First-principles data

formula	symmetry	system	functional	ionization potential [eV]	expt.
(010)-oriented ordered Ba0.25Sr0.75ZrO3 surface	No. 6	top layer O, then O and 2 Zr, from the bulk band edges	HSE	6.45	-
(11-26)-oriented BiGeTe3 surface	No. 162	top layer 1.5 Te (out of BiGeTe3), then Ge0.5Te1.5 (out of BiGeTe3), BiGe0.5Te1.5 (out of BiGeTe3), BiGeTe1.5 (out of BiGeTe3) and BiGeTe3, from the bulk band edges	r²SCAN+rVV10	5.11	-
Cu2MgSnSe4	I-4	(001) surface, ending in Cu (out of CuSn) over 2 Se, from the bulk band edges	HSE	6.63	-
AgCuGa2O4	P-6m2	(10-10) surface, ending in CuO2 over 2 Ga, from the bulk band edges	r²SCAN	5.14	-
(110)-oriented GeS2 surface	No. 122	top layer half a plane of Ge, then S, from the bulk band edges	HSE	7.10	-
(10-10)-oriented 4H-Ge surface	-	top layer Ge, then 2 Ge, from the bulk band edges	r²SCAN	4.59	Ge (phase not stated): ionisation energy 4.8 eV (photothreshold)
Ba2Cu2O5	Pna21	(110) surface, ending in O (out of BaO) over Cu, Ba, half a plane of O, Ba (out of BaO) and BaO, from the bulk band edges	r²SCAN	4.12	-
(101)-oriented Ba2TeF2 surface	No. 139	top layer Ba, then F, from the bulk band edges	HSE	2.83	-
(101)-oriented La5CuTi2O7S5 surface	No. 62	top layer Cu, then O, from the bulk band edges	r²SCAN	4.53	-
Na3Ca3InP4	P63mc	(11-20) surface, ending in Na (out of NaCa) over P, Ca (out of NaCa) and NaCaInP2, from the bulk band edges	r²SCAN	2.65	-
(22-1)-oriented beta-RuP4 surface	-	top layer 2 P, then Ru3P8, from the bulk band edges	HSE	5.65	-
TlEuMo2O8	P4/nnc	(101) surface, ending in half a plane of Tl over O, from the bulk band edges	r²SCAN	7.64	-
(100)-oriented NaAlF4 surface	No. 63	top layer NaAlF4, then NaAlF4, from the bulk band edges	r²SCAN	8.46	-
(100)-oriented BiF5 surface	No. 87	top layer F, then F, from the bulk band edges	HSE	12.20	-
perovskite CuSeO3	Pnma	(101) surface, ending in O over 2 Se, 2 O and 2 O, from the bulk band edges	r²SCAN	6.72	-
(112)-oriented Ag2HgSiTe4 surface	No. 121	top layer 2 Te, then Te, from the bulk band edges	r²SCAN+rVV10	5.24	-